crystal & space group & system & method & remark & result \\
\hline
monoclinic AgAu$_{3}$Sn & C2/c & neutral Au-on-Sn antisite defect (Au$_\text{Sn}$), 30 atoms/cell & DFT (PBEsol) & - & electronic DOS in a window of about ±0.4 eV centered on the Fermi energy 0.302 states/eV per atom \\
monoclinic SrAg$_{8}$Ga$_{4}$ & C2/m & neutral vacancy on the Ga sublattice (V$_\text{Ga}$), 26 atoms per supercell, pure elements as reference & DFT (PBEsol) & - & E$_{form}$ 0.9 eV \\
YSc2Ir3 & P4/mmm & (101) surface, 12.3 Å film & DFT (r2SCAN) & - & γ$_{surf}$ 2.1 J/m² \\
Sc3ZnN & Cmcm & - & DFT (r2SCAN) & - & electronic DOS in a window of about ±0.2 eV centered on the Fermi energy 0.868 states/eV per atom \\
orthorhombic ordered W$_{0.2}$Mo$_{0.8}$Ge$_{2}$ & Fmmm & - & DFT (r2SCAN) & - & E$_{form}$ -0.1 eV per atom \\
tetragonal KCdAs (100) & P4/nmm & 9.0 Å thick film & hybrid DFT (HSE06) & - & γ$_{surf}$ 0.4 J/m² \\
A15 Cr$_{3}$Ir & - & Ta substitutional on Cr (Ta$_\text{Cr}$), 1 in every 24 substituted & DFT (PBEsol) & - & electronic DOS in a window of about ±0.4 eV centered on the Fermi energy 1.347 states/eV per atom \\
YCuSe2 & P3m1 & neutral H interstitial, 36-atom cell & DFT (r2SCAN) & - & net magnetic moment of the simulation cell (spin only) 1 μB; maximum local spin moment 0.221 μB \\
NbWMo2Te8 & P-6m2 & S substituting for Te (site 1 of 4), 1 in 32 & DFT (r2SCAN) & doubtful: the cells may differ in a second way, such as a distortion that only some of them made, so their differences needn't come from the stated change & electronic DOS in a window of about ±0.4 eV centered on the Fermi energy 0.301 states/eV per atom \\
stannite Cu$_{2}$CdGeTe$_{4}$ & - & Ca substitutional on Cu (Ca$_\text{Cu}$), 1 in every 8 substituted & r²SCAN+SOC & doubtful: it includes the strain energy of another functional's geometry & substitution energy E$_{sub}$ -1.7 eV \\
tetragonal Mg$_{2}$Sc$_{3}$Cu & P4/mmm & Li substitutional on Mg (Li$_\text{Mg}$), 1 in every 8 substituted & DFT (PBEsol) & - & substitution energy E$_{sub}$ 0.5 eV \\
monoclinic Co$_{3}$CuAl$_{4}$ (110) & P2/m & 6.9 Å thick film & DFT (r2SCAN) & - & γ$_{surf}$ 2.0 J/m² \\
triclinic Ba$_{4}$Sn$_{3}$GeO$_{12}$ & P1 & - & DFT (PBEsol) & - & electron effective mass m* 0.46 mₑ \\
orthorhombic Hf$_{3}$SiO$_{8}$ & Immm & - & DFT (r2SCAN) & - & electron effective mass m* 0.88 mₑ \\
monoclinic TeSe$_{2}$ & C2/m & nanosheet, number of layers: 2 & r²SCAN+D3(BJ) & - & energy of cleavage 0.4 J/m² \\
orthorhombic Ba$_{3}$Cu$_{2}$O$_{5}$ & Immm & - & BEEF-vdW & - & electronic DOS in a window of about ±0.2 eV centered on the Fermi energy 0.225 states/eV per atom \\